First-principles data

Within DFT (PBEsol), LaSi2 (space group I4/mmm) is found to have a volume of 24.5 Å³/atom.